{"formula": "wurtzite AlN", "sg": "P63mc", "case": "Ge on Al's site next to Li on Al's site, charge +1, spin 1, about C1 symmetry, nucleus: Al with 4 N at 1.86 to 1.89 Å, 1.89 Å from the atom with the most spin", "xc": "r2SCAN on HSE06 geometries", "remark": "the ground state is unsure; the sign means little, as η is near 1", "quadrupole coupling eQVzz/h of ²⁷Al [MHz]": 3.57}
{"formula": "theta-aluminum(III) oxide", "case": "interstitial H complexed with an Al vacancy defect, charge -1, spin 1/2, on the Al site with 4 O at a mean 1.77 Å, about Cs symmetry, nucleus: Al with 4 O at 1.75 to 1.80 Å, 4.32 Å from the atom with the most spin, mean of 2 alike", "xc": "DD-PBE0 on HSE06 geometries", "quadrupole coupling eQVzz/h of ²⁷Al [MHz]": 5.60, "net spin on the atom (in its Voronoi cell) [electrons]": 0.000}